Simulation summary

According to PBEsol, Co2NiSi6 [P-3m1] has an atomic volume of 12.6 Å3/atom.
According to PBE, C7Sn [Cm] (remark: doubtful: it includes the strain energy of another functional's geometry) has a heat of formation of 0.66 eV atom⁻¹.
According to r2SCAN, ScVSi2 (scandium vanadium silicide) [Pmma] has an electronic DOS in a window of about ±0.2 eV centered on the Fermi energy of 0.779 states/eV per atom.
At the HSE06@PBE level, SnSi5C6 [Cm] ((001) in-plane biaxial strain of -3%, no out-of-plane cell relaxation) shows a calculated smallest direct gap of 2.389 eV.